| Formula | Symmetry | System | Theory | Remark | Result |
|---|---|---|---|---|---|
| intermetallic Ca3Ag2Sn | No. 63 | - | r2SCAN | - | net magnetic moment 0.00 μB/atom |
| manganese aluminum silicide Mn2AlSi | No. 139 | (112) surface plane | r2SCAN | on (112), next to Al and Mn | energy of H2's fragments side by side in r2SCAN -0.55 eV |
| Tl2CdGeSe4 | No. 121 | - | r²SCAN+rVV10 | - | bulk modulus 32 GPa |
| tetraarsenic tetraselenide | No. 14 | (001) surface plane | r²SCAN+rVV10 | - | surface energy 0.22 J/m2 |
| Hg3BeTe4 | P-43m | interstitial Se | r²SCAN+rVV10 | - | binding energy of one added Se atom -0.76 eV; volume that one added Se atom takes up 23.3 Å³; change of the cell's net moment with one Se atom added 0.00 μB |
| anti-K2NiF4-type Ca4Bi2O | - | native oxygen interstitial | the study of a defect in DD-RSH-CAM (with r²SCAN+rVV10's lattice and size correction) | - | defect's acceptor level by DD-RSH-CAM, above the valence-band top 0.63 eV; defect's deepest level by DD-RSH-CAM, from the nearer band edge 0.63 eV |
| mercury gallium oxide HgGa2O4 | No. 227 | - | HSE06 | - | theoretical band gap 2.16 eV |
| intermetallic ZrIr2Zn | No. 225 | - | r2SCAN | - | volume 15.6 Å³/atom |
| monoclinic FeAsO4 | P21/c | - | HSE06 | - | theoretical band gap 4.12 eV |
| Y12Bi3AsO28 | No. 12 | - | r²SCANh | - | volume 13.3 Å³/atom |
| copper nickel tin oxide Cu2NiSnO4 | No. 10 | - | r2SCAN | - | largest atomic moment 1.63 μB; magnetisation 0.00 T; lead of parallel spins over the best other order -6 meV per magnetic atom |
| zirconium copper silicide ZrCu6Si2 | No. 123 | (102) surface plane | r2SCAN | - | work function 4.31 eV |